Calculated properties

formula  symmetry  functional  remark  result
SnCd₂GeO₆  R3  PBEsol  -  hole mass (harmonic mean over directions) 1.988 m_e; shear modulus (Hill average) 79.73 GPa; Young's modulus (Hill average) 206.6 GPa; elastic constant C11 329.8 GPa; elastic constant C12 148.3 GPa; elastic constant C13 109.3 GPa
NaLi2C3  Imm2  r2SCAN  doubtful  hole mass (harmonic mean over directions) 2.591 m_e
GaAlIn₂Cd₂O₈  R3m  PBEsol  doubtful  hole mass (harmonic mean over directions) 1.527 m_e
Al₄Y₃LaO₁₂  Im-3m  PBE  -  hole mass (harmonic mean over directions) 0.789 m_e; highest zone-centre vibration of the computed cell 782.4 cm⁻¹
Ga₄TeSe₂S  Cm  LDA  -  hole mass (harmonic mean over directions) 0.211 m_e; energy of mixing from Ga4Se3S and Ga4Te3S in the Cm structure 12.13 meV/atom
MgZnRh4O8  F-43m  LDA  -  hole mass (harmonic mean over directions) 2.413 m_e; energy of mixing from ZnRh2O4 and MgRh2O4 in the Fd-3m structure -1.479 meV/atom
Pb2Al3GaO8  P1  PBEsol  doubtful  hole mass (harmonic mean over directions) 1.609 m_e
Ga₂Na₂Si₃GeO₁₂  P1  PBEsol  -  hole mass (harmonic mean over directions) 3.229 m_e; energy of mixing from NaGaSi2O6 and NaGaGe2O6 in the C2/c structure 2.696 meV/atom